First-principles data

NaAuF6 in R-3m, at 1.5 GPa / HSE / lowest ω_opt(Γ) (< 0 if imaginary) -58.36 cm-1
α-Ga₂O₃ in R-3c, -3.6% (10-10) biaxial strain, out-of-plane dimension fixed / r²SCAN / total energy per atom referenced to zero strain 45.37 meV atom⁻¹ / half-trace of the in-plane stress tensor (compression negative) -22.68 GPa
Y₂AgGe in Amm2 / HSE / calculated Eg 0.00 eV
NaScCuAgCl₆ in R3 / LDA (remark: doubtful) / hole conductivity effective mass (directional harmonic mean) 3.552 m_0
ordered Zr₀.₅Ti₀.₅MoN in Pm / GGA-PBEsol / longitudinal wave speed cL in a polycrystal 7.355 km s⁻¹ / transverse acoustic velocity vT in polycrystalline form 4.034 km s⁻¹ / elastic-constant Debye temperature TD 574.9 K
K₂SeSO₈ in P1 / BEEF-vdW / formation energy -1.25 eV/atom
Ti₂NbSe₆ in R-3 / HSE06+D3(BJ) / volume 20.0 Å³/atom
MgTe in R3m, +0.5% biaxial strain in the (0001) plane / GGA-PBEsol / lowest ω_opt(Γ) (< 0 if imaginary) 33.72 cm-1 / directionally averaged lattice thermal conductivity κL at 300 K 8.058 W/(m K) / phonon thermal conductivity κph in the plane normal to c at 300 K 8.122 W/(m K) / κL along the c axis at 300 K 7.930 W/(m K) / average lattice thermal conductivity of the isotopically pure crystal at 300 K 8.278 W/(m K)
LiZnAsO₄ in I-4 / HSE / volume 13.1 Å³/atom
LaYO₂H₂ in P-4m2, SL with (m, n) = (1, 1) / r²SCAN+D3(BJ) / hole conductivity effective mass (directional harmonic mean) 1.548 m_0
Cs₃Tl₂InO₆ in C2/m / r²SCAN+D4 / electron band mass 0.33 m_0
VMo₂N₃ in R32 / LAK / volume 9.9 Å³/atom